First-principles data

rev-vdW-DF2 run on reaction Ru(cymene)(tmm)* + O* → Ru(CH2C(CH)CH2)(cymene)* + OH* on Ru(0001) precovered with 7.5 O per nm², 1.59 nm² cell, cymene: p-cymene, tmm: trimethylenemethane (remark: this method missed its lab check on clean surfaces' barriers; the clean surface's cell may differ in width) finished: coverage-induced shift of the transition-state energy from its clean-surface value, both relative to the gas phase = 0.56 eV
rev-vdW-DF2 run on the reaction RhCl(CO)2* + B* → Rh(CO)2* + BCl* on Rh(211) precovered with 10.3 B per nm², 1.07 nm² cell (remark: this method missed its lab check on clean surfaces' barriers; the surface itself rearranges; the clean surface was searched harder than the layer) finished: coverage-induced shift of the transition-state energy from its clean-surface value, both relative to the gas phase = 0.93 eV
r2SCAN+rVV10//rev-vdW-DF2 run on the reaction Ir(Me-amd)(CO)2* + O* → Ir(CH3NC(CH3)NCH2)(CO)2* + OH* on Ir(111) precovered with 7.4 O per nm², 1.61 nm² cell, Me-amd: N,N'-dimethylacetamidinate (remark: the same calculation in rev-vdW-DF2 missed its lab check on clean surfaces' barriers; the clean surface's cell may differ in width) finished: coverage-induced shift of the transition-state energy from its clean-surface value, both relative to the gas phase = 1.53 eV